With DD-PBE0 on HSE06 geometries, we obtain for a Ga-vacancy complex (V<sub>Si</sub>–Ga<sub>Si</sub>) in diamond cubic silicon (charge 0, spin 1/2, about Cs symmetry, nucleus: Si with 4 Si at 2.36 Å, 5.92 Å from the atom with the most spin) a Voronoi spin population of the atom of 0.013 electrons.

With optB88-vdW//r2SCAN+rVV10, we obtain for the reaction C3H8ClSi* + H2O → SiMe3Cl + OH* at a full inhibitor layer of chlorotrimethylsilane (bound by SiMe3Cl → SiC3H8Cl* + ½ H2; 1.9 per nm²) on bare Ru(0001) (1.57 nm² cell) (remark: r2SCAN+rVV10 missed its lab check on layers' densities and losses; a barrierless path may exist; some of the layer's molecules broke further as it was packed; the reference surface relaxed to a lower form; the surface rearranged as it relaxed) an energy of the transition state with respect to the separated reactants of 0.68 eV.

Calculations on Y/W co-doped tetragonal ZrO<sub>2</sub> (P42/nmc) with 12.5% Y and 6.25% W on the cation sites (stress-free, one quasi-random Zr26Y4W2O64 cell) with DFT-LDA (remark: not checked against measurements) yield a tr(ε<sub>∞</sub>)/3 of 5.52.

With HSE06 hybrid DFT, we obtain for the O interstitial near the amorphous Al<sub>2</sub>O<sub>3</sub>/bixbyite In<sub>2</sub>O<sub>3</sub>(001) interface (1.9 Å into the amorphous Al2O3 from interface 2, bonded to 2 Al + 1 In at charge +2, bonded to 4 Al at charge -2) (remark: one site in one model; the defect moves or rebonds away from this site; its depth differs with its charge) a M<sub>tot</sub> (spin) for charge state +2 of 0.00 Bohr magnetons, a shortest bond length of the O atom, to Al, charge state +2 of 1.77 Å and a net atomic charge on the O atom from IAO population analysis, charge state +2 of -0.85 e.

Calculations on Zr2NiP2 (P63/mmc) (r2SCAN structure) with r2SCAN + SOC yield an average Fermi velocity of 5.11 ×10⁵ m/s.

With RPBE//rev-vdW-DF2, we obtain for C<sub>2</sub>H<sub>4</sub>* → 2 CH<sub>2</sub>* on Cu(111) (remark: not checked against measurements) a reaction energy relative to isolated adsorbed species, without coadsorbate interactions of 1.90 eV.

With optB88-vdW//rev-vdW-DF2, we obtain for SiH<sub>2</sub>OH/MoSi<sub>2</sub>(10-11) (hexagonal phase, Si termination) (remark: the same calculation in rev-vdW-DF2 missed its lab check; the surface itself rearranges; some starts fell apart, so it may be short-lived) a ΔE<sub>f</sub> (vs. H<sub>2</sub>O(g), SiH<sub>4</sub>(g), H<sub>2</sub>(g)) of -1.75 eV.

Calculations on SiF<sub>3</sub>–OSiH<sub>3</sub> + H2O (aqueous Si–O cleavage assisted by NH<sub>3</sub>, SiO<sub>2</sub> cluster model) (3 further explicit waters, etchant at 1 mol/L, associative path) with ωB97M-V/C-PCM//B3LYP-D4 (remark: this method missed its lab check) yield a ΔG(separated reactants → reactant complex) at 25 °C of 32.2 kJ/mol, a Gibbs free energy at 25 °C of adduct intermediate Int1 referenced to the infinitely separated reactants of 15.6 kJ/mol, a ΔG of the second intermediate vs. separated reactants (adduct, 25 °C) of -32.5 kJ/mol, a Gibbs energy of the third activated complex (Si-O bond forming) minus the summed Gibbs energies of the individual reactants at 25 °C of -1.8 kJ/mol, a G<sub>rel</sub> of the 3rd intermediate (adduct, T = 25 °C, zero at isolated reactants) of -8.6 kJ/mol and a Gibbs free energy of the fourth transition state (3 H transfers) relative to the separated reactants at 25 °C of 36.7 kJ/mol.

Calculations on a hydroxyl's O at interstitial H (charge +1) in low-density non-crystalline InGaZnO<sub>4</sub> (mass density 4.75 g/cm³) with LAK with a full core hole on r2SCAN geometries (remark: such values missed their lab check; a learned potential made the glass; some sites include a lasting rearrangement of the glass) yield an E<sub>centroid</sub> (O K-edge XAS, 528–548 eV, 1 eV broadening, calibrated to expt. ZnO peak, avg. of the 3 sites bonded to 2 In + 1 Zn) of 538.81 eV, an E<sub>centroid</sub> (O K-edge XAS, 528–548 eV, 1 eV broadening, calibrated to expt. ZnO peak, avg. of the 6 sites bonded to 1 In + 2 Zn) of 539.25 eV, an O K-edge XANES onset energy shift with respect to the same atom in the defect-free host, 16-site average of 1.92 eV, a defect-induced shift of the O K-edge XAS onset for the same atom (lowest of 16 sites) of 0.97 eV, an edge-onset shift ΔE in the O K-edge absorption spectrum versus the same atom in the defect-free host, highest of 16 sites of 2.58 eV and an O K-edge NEXAFS onset shift scatter (1σ, N = 16 sites) of 0.48 eV.

With r2SCAN meta-GGA, we obtain for an O atom (neighbours Ga at 1.83 Å (which has 4 O), Ga at 1.86 Å (3 O), Zn at 1.93 Å (4 O); 2.71 Å from the defect) at an O vacancy (charge 0; the missing O was bonded to 3 In and 1 Ga; nearest metals Ga at 1.8 Å, In at 2.0 Å, In at 2.4 Å, In at 2.5 Å and Ga at 3.5 Å) in amorphous 2:1:2 indium-gallium-zinc oxide (remark: such values missed their lab check; a learned potential made the glass) a C_Q(¹⁷O) of 4.03 MHz and a quadrupole asymmetry parameter η of 0.40.

With HSE06 hybrid DFT, we obtain for Cl on O's site in amorphous In2O3 (mean over 4 sites with 4 In around the defect's anion, Fermi level at the conduction band minimum, against ½Cl2 and ½O2) (remark: a learned potential made the glass; not checked against measurements; some sites trap no further electrons) a defect formation energy, q = +1 of 1.41 eV.

Calculations on an O atom (neighbours Ga at 1.83 Å (which has 4 O), Zn at 1.93 Å (4 O), Zn at 2.02 Å (4 O), Zn at 2.19 Å (5 O)) in amorphous In-Ga-Zn oxide (In:Ga:Zn = 2:3:1) (defect-free, quenched sample 2) with LAK ΔSCF on r2SCAN geometries (remark: not checked against measurements; a learned potential made the glass) yield an O 1s core-level binding energy shift relative to the O average in the defect-free film of 0.64 eV.

With r2SCAN on r2SCAN+rVV10 geometries, we obtain for a surface O atom (bonded to H and Si, and to Hf of the adsorbate; donating an H bond to O; 0.8 Å below the adsorbate-free surface's top heavy atom) beside the adsorbed product of the step O-H* + HfCl4 → O-HfCl3* + HCl on a-SiO<sub>2</sub> (4.1 OH/nm²) (coverage 0.69 per nm²) (remark: one small patch, and a learned potential made the glass; the surface is metastable, as it has a lower form; the product may have lower forms) an O Bader charge (ground state) of -1.45 e and a Bader charge on O in the core-hole state, including the charge of the hole of -0.93 e.

Calculations on an isolated system of one neutral scandium atom and one neutral osmium atom (lowest electronic state found, relative to the separate atoms) with scalar-relativistic PBE0 (remark: not checked against measurements; lacks spin-orbit coupling, which matters here) yield an interaction potential at an internuclear distance of 1 Å of 130.2 eV, an interaction potential at an internuclear distance of 1.1 Å of 77.31 eV, an interaction potential at an internuclear distance of 1.2 Å of 44.85 eV, an interaction potential at an internuclear distance of 1.3 Å of 24.67 eV, an interaction potential at an internuclear distance of 1.4 Å of 12.28 eV and an interaction potential at an internuclear distance of 1.5 Å of 4.936 eV.

Calculations on gaseous Ir(EtCp)(CO) with PW6B95-D3(BJ)//ωB97X-D3(BJ) (remark: the singlet is spin-contaminated, so the true gap may be twice this; strong spin-orbit coupling is left out) yield a ΔE(triplet → singlet) of 3.1 kJ/mol.

With r2SCAN meta-GGA, we obtain for B substituting for Si at the coincidence interface of C54 TiSi2(001) with Ti-terminated TiN(111) (one solute atom per 1.38 nm², matched at 7:19 surface cells, rotated by 4.2°, TiN strained by -3.1% and -3.6%, with a the shortest axis and c the longest) (remark: not checked against measurements; an idealized interface, with no sites tried inside the TiN; the host has moments that may be an artifact; the interface was relaxed in a higher electronic state; the conductor would break within itself first) a surface segregation energy of a substitutional solute from bulk TiSi<sub>2</sub> onto the TiSi<sub>2</sub> fracture surface (< 0 when bound) of -2.00 eV.

Calculations on titanium mononitride (Fm-3m) (in compression along [100], other stresses relaxed) with r2SCAN meta-GGA (remark: past the first instability in r2SCAN) yield a transverse strain perpendicular to the loading direction and to [010] at 26% compressive strain of 9.1 %, a transverse strain perpendicular to the loading direction and to [010] at 28% compressive strain of 11.2 % and a transverse strain perpendicular to the loading direction and to [010] at 30% compressive strain of 14.5 %.

With HISS, we obtain for the Cl dopant at the O site of amorphous In-Zn-O with cation ratio In:Zn = 1:5 (at an O site originally bonded to Zn at 1.96 Å, Zn at 1.99 Å, Zn at 2.01 Å, Zn at 2.09 Å) (remark: a learned potential made the glass; not checked against measurements; one site in one model; the ion has left its site, so it's more like an interstitial near a neutral vacancy; includes a lasting rearrangement of the glass) a charge-state transition level (+1/-1) under the CBM of -0.82 eV.

Calculations on an interstitial O2 molecule in amorphous In-Ga oxide (In:Ga = 2:1) (at a site beside a void where it rests at charge 0 as a triplet O2 molecule, with O bonded to In at 2.46 Å, and O bonded to no metal, Fermi level at the conduction band minimum, against O2 gas) with DD-PBE0 (remark: a learned potential made the glass; not checked against measurements, and a related check on crystals missed; without dispersion; one site in one model) yield a defect formation energy, q = 0 of 2.46 eV, a defect formation energy, q = -1 of 0.73 eV and a defect formation energy, q = -2 of -0.39 eV.

Calculations on the gas-phase oxidative addition of CH<sub>3</sub>OH to Rh(acac)(CO) to give RhH(CH<sub>3</sub>O)(acac)(CO) (acac: acetylacetonate) with PW6B95-D3(BJ)//ωB97X-D3(BJ) (remark: the same calculation in ωB97M-V missed its lab check on activation energies) yield a Δ‡H at 298 K (singlet PES, referenced to separated reactants) of 15.7 kJ/mol.

With ωB97X-D3(BJ), we obtain for a reaction intermediate of MoO<sub>2</sub>Br<sub>2</sub> + Al(CH<sub>3</sub>)<sub>2</sub>Cl → MoO<sub>2</sub>BrCl + Al(CH<sub>3</sub>)<sub>2</sub>Br (ligand exchange, gas phase) (singlet, with both the old and the new bonds) an Al–Br distance (bond formed in the reaction) of 2.46 Å and an Al-Br MBO (bond formed on reaction) of 0.53.

With rev-vdW-DF2//r2SCAN+rVV10, we obtain for the reaction O-H* + Ru(C6H6)(chd) → O-Ru(C6H6)(chd·H)* (Ru(C6H6)(chd) = (benzene)(1,3-cyclohexadiene)ruthenium) on a-HfO<sub>2</sub> (6.7 OH/nm²) (1.19 nm² cell) (remark: not checked against measurements; one patch of a glass that a learned potential made) a reaction energy to the adsorbed products, relative to the separated reactants of -0.49 eV.

Calculations on Co(C<sub>2</sub>H<sub>4</sub>)<sub>2</sub> → Co(C<sub>2</sub>H<sub>4</sub>) + C<sub>2</sub>H<sub>4</sub> (gas phase) with CCSD(T)//ωB97X-D3(BJ) (remark: not checked against measurements; a ground state's spin is unsure) yield a bond dissociation energy (BDE) at 0 K of 1.95 eV.

Calculations on single Ta atom on defective monolayer h-BN (free-standing, single N vacancy) with HSE06+rVV10 on r2SCAN+rVV10 geometries (remark: the same calculation in r2SCAN+rVV10 missed its lab check) yield an E<sub>TS</sub> (through-sheet penetration, free atom = 0) of -2.73 eV and an energy relative to an adatom on the pristine sheet at the transition state for passing through of -2.05 eV.